First-principles data

Within HSE06 on r²SCAN geometries, an O atom (bonded to 1 In and 3 Zn; 3.92 Å from the defect) at an O vacancy holding two H (charge +2; as one H on metal and a hydroxyl; the missing O was bonded to 1 Ga and 3 Zn; nearest metals Ga at 1.8 Å, Zn at 2.1 Å, Zn at 2.3 Å, Zn at 2.8 Å and Zn at 3.3 Å) in amorphous In-Ga-Zn oxide (In:Ga:Zn = 1:3:6) (remark: such values missed their lab check; a learned potential made the glass; the structure isn't a minimum in HSE06) is found to have a ¹⁷O quadrupole coupling constant (C_Q) of 2.77 MHz.

An O atom (bonded to 2 In and 1 Ga; 2.96 Å from the defect) at an O vacancy (charge 0; the missing O was bonded to 2 Ga and 1 Zn; nearest metals Ga at 1.4 Å, Ga at 1.5 Å, Zn at 2.8 Å, In at 2.9 Å and In at 3.4 Å) in amorphous InGaZnO4 was studied in LAK on r²SCAN geometries (remark: such values missed their lab check; a learned potential made the glass; includes a lasting rearrangement of the glass), where its ¹⁷O quadrupole coupling constant (C_Q) equals 5.02 MHz.

Within DFT (r2SCAN), an O atom (bonded to 3 In and 1 Zn; 3.03 Å from the defect) at interstitial H (charge -1; as a hydroxyl; nearest metals In at 2.3 Å, In at 2.7 Å, Zn at 2.8 Å, In at 2.8 Å and Zn at 3.0 Å) in amorphous indium-zinc oxide (1:1 In:Zn) (remark: such values missed their lab check; a learned potential made the glass; it may ionize in a larger cell; metals trap two of the electrons, and in HSE06 such forms are almost never as stable as charge +1; includes a lasting rearrangement of the glass) is found to have a ¹⁷O quadrupole coupling constant (C_Q) of -1.93 MHz and a quadrupolar asymmetry parameter η$_{Q}$ of 0.08.

Within LAK on r²SCAN geometries, an O atom (of a hydroxyl; neighbours Zn at 1.98 Å (which has 4 O), Ga at 2.08 Å (5 O), In at 2.21 Å (5 O); H at 1.016 Å; 1.02 Å from the defect) at interstitial H (charge -1; as a hydroxyl; nearest metals Zn at 2.2 Å, Ga at 2.5 Å, Ga at 2.7 Å, In at 2.8 Å and Ga at 3.0 Å) in amorphous In-Ga-Zn oxide (In:Ga:Zn = 1:3:2) (remark: such values missed their lab check; a learned potential made the glass; it may ionize in a larger cell; metals trap two of the electrons, and in HSE06 such forms are almost never as stable as charge +1; includes a lasting rearrangement of the glass) is found to have a ¹⁷O quadrupole coupling constant (C_Q) of -2.46 MHz and a quadrupolar asymmetry parameter η$_{Q}$ of 0.67.